DFT results

Q: What does PET-OMat-S (machine-learned potential) give for Mg2LaCu2 (I4/mmm)?
A: The bulk modulus is 54 GPa.

Task: estimate the SevenNet-l3i5 (machine-learned potential) result for Cr6PdPtN2 (Fm-3m) (remark: without LO-TO splitting).
Answer: top optical phonon 543 cm-1